CuAlTeSe (I212121); r²SCAN (remark: signs depend on the cell's orientation); r41 (electronic contribution): -0.68 pm/V; r52 (electronic contribution): -0.69 pm/V; r63 (electronic contribution): -0.69 pm/V
iodosodalite (Na4Al3Si3O12I); r²SCAN (remark: signs depend on the cell's orientation); r41 (electronic contribution): -0.28 pm/V
Sr3GeSe4 (Pmm2); r2SCAN and r2SCAN+rVV10 (remark: signs depend on the cell's orientation); r51 (electronic contribution): 11.2 pm/V; r42 (electronic contribution): 0.70 pm/V; r33 (electronic contribution): 4.94 pm/V; r13 (electronic contribution): 8.70 pm/V; r23 (electronic contribution): 0.68 pm/V
BaCa2Y6O12 (P-6); r²SCAN (remark: signs depend on the cell's orientation); r11 (electronic contribution): -0.06 pm/V; r22 (electronic contribution): 0.02 pm/V
cubic Be1 Cd3 Te4 (P-43m, no. 215); r2SCAN and r2SCAN+rVV10 (remark: signs depend on the cell's orientation); r41 (electronic contribution): -3.10 pm/V
tetragonal Bi1 Cu2 O2 S2 Y1 (P4mm, no. 99); r²SCAN (remark: signs depend on the cell's orientation); r51 (electronic contribution): -2.68 pm/V; r13 (electronic contribution): -2.40 pm/V; r33 (electronic contribution): 2.74 pm/V
NbO2F (Cc); r²SCAN (remark: signs depend on the cell's orientation); r11 (electronic contribution): -3.95 pm/V; r33 (electronic contribution): -2.31 pm/V; r51 (electronic contribution): -1.63 pm/V; r21 (electronic contribution): -1.30 pm/V; r23 (electronic contribution): -1.39 pm/V; r53 (electronic contribution): -1.72 pm/V
BiS2 (P21); r2SCAN and r2SCAN+rVV10 (remark: signs depend on the cell's orientation); r22 (electronic contribution): -2.87 pm/V; r61 (electronic contribution): -0.41 pm/V; r43 (electronic contribution): -1.00 pm/V; r12 (electronic contribution): -0.36 pm/V; r32 (electronic contribution): -0.99 pm/V; r52 (electronic contribution): 0.00 pm/V
tetragonal Li8 N2 Se1 (I41md, no. 109); r²SCAN (remark: signs depend on the cell's orientation); r13 (electronic contribution): 0.16 pm/V; r33 (electronic contribution): -0.71 pm/V; r51 (electronic contribution): 0.16 pm/V
tetragonal O11 Pb9 Ti1 (P4, no. 75); r2SCAN and r2SCAN+rVV10 (remark: signs depend on the cell's orientation); r33 (electronic contribution): -0.37 pm/V; r51 (electronic contribution): -0.19 pm/V; r13 (electronic contribution): -0.16 pm/V; r41 (electronic contribution): 0.00 pm/V
rhombohedral B1 Be2 F2 O3 Tl1 (R32, no. 155); r²SCAN (remark: signs depend on the cell's orientation); r11 (electronic contribution): -0.40 pm/V; r41 (electronic contribution): 0.00 pm/V
monoclinic N2 O3 Ti3 (Cm, no. 8); r²SCAN (remark: signs depend on the cell's orientation); r23 (electronic contribution): 0.71 pm/V; r53 (electronic contribution): -0.99 pm/V; r33 (electronic contribution): -0.30 pm/V; r42 (electronic contribution): 0.80 pm/V; r31 (electronic contribution): -0.93 pm/V; r62 (electronic contribution): 0.75 pm/V
SrCaMgSbP (Cmc21); r2SCAN and r2SCAN+rVV10 (remark: signs depend on the cell's orientation); r33 (electronic contribution): 0.53 pm/V; r42 (electronic contribution): -0.52 pm/V; r51 (electronic contribution): 0.47 pm/V; r13 (electronic contribution): 0.48 pm/V; r23 (electronic contribution): -0.55 pm/V
monoclinic Al2 Mg2 N4 Sr1 (Cm, no. 8); r²SCAN (remark: signs depend on the cell's orientation); r62 (electronic contribution): 0.93 pm/V; r21 (electronic contribution): 0.98 pm/V; r11 (electronic contribution): -0.55 pm/V; r31 (electronic contribution): -0.54 pm/V; r53 (electronic contribution): -0.54 pm/V; r51 (electronic contribution): 0.35 pm/V
tetragonal ordered Mg0.25Cd0.75Te (I-42m, no. 121); r2SCAN and r2SCAN+rVV10 (remark: signs depend on the cell's orientation); r63 (electronic contribution): -3.87 pm/V; r41 (electronic contribution): -3.88 pm/V
hexagonal S2 Se4 W3 (P-6m2, no. 187); r2SCAN and r2SCAN+rVV10 (remark: signs depend on the cell's orientation); r22 (electronic contribution): 0.12 pm/V
orthorhombic Ag2 S3 Si1 (Cmc21, no. 36); r²SCAN (remark: signs depend on the cell's orientation); r51 (electronic contribution): 1.08 pm/V; r13 (electronic contribution): 1.14 pm/V; r42 (electronic contribution): 1.06 pm/V; r23 (electronic contribution): 1.08 pm/V; r33 (electronic contribution): -0.18 pm/V
tetragonal Ag1 O4 V1 Zn1 (I-4, no. 82); r²SCAN (remark: signs depend on the cell's orientation); r13 (electronic contribution): -1.16 pm/V; r41 (electronic contribution): 1.89 pm/V; r63 (electronic contribution): 2.08 pm/V; r51 (electronic contribution): -1.05 pm/V
wurtsalt ZnZrN2 (P3m1, no. 156); r²SCAN (remark: signs depend on the cell's orientation); r22 (electronic contribution): 0.62 pm/V; r51 (electronic contribution): -0.39 pm/V; r13 (electronic contribution): -0.32 pm/V; r33 (electronic contribution): -0.79 pm/V
orthorhombic Ga2 Ge1 O4 (Ama2, no. 40); r²SCAN (remark: signs depend on the cell's orientation); r51 (electronic contribution): 0.49 pm/V; r33 (electronic contribution): 1.36 pm/V; r13 (electronic contribution): 0.51 pm/V; r23 (electronic contribution): 0.12 pm/V; r42 (electronic contribution): 0.11 pm/V
trigonal Bi1 Ca1 Mg2 P1 (P3m1, no. 156); r2SCAN and r2SCAN+rVV10 (remark: signs depend on the cell's orientation); r33 (electronic contribution): 1.93 pm/V; r51 (electronic contribution): 0.90 pm/V; r22 (electronic contribution): -0.84 pm/V; r13 (electronic contribution): 0.92 pm/V
weberite-type Y3TaO7 (C2221, no. 20); r²SCAN (remark: signs depend on the cell's orientation); r41 (electronic contribution): 0.04 pm/V; r63 (electronic contribution): 0.03 pm/V; r52 (electronic contribution): 0.04 pm/V
rhombohedral Al2 Te6 Zn3 (R3, no. 146); r2SCAN and r2SCAN+rVV10 (remark: signs depend on the cell's orientation); r33 (electronic contribution): -3.49 pm/V; r51 (electronic contribution): 1.22 pm/V; r13 (electronic contribution): 1.26 pm/V; r11 (electronic contribution): 0.30 pm/V; r41 (electronic contribution): 0.00 pm/V; r22 (electronic contribution): 0.01 pm/V
tetragonal Ag1 Ge1 In1 Te4 (I-4, no. 82); r2SCAN and r2SCAN+rVV10 (remark: signs depend on the cell's orientation); r41 (electronic contribution): -7.41 pm/V; r63 (electronic contribution): -7.45 pm/V; r51 (electronic contribution): 4.15 pm/V; r13 (electronic contribution): 4.18 pm/V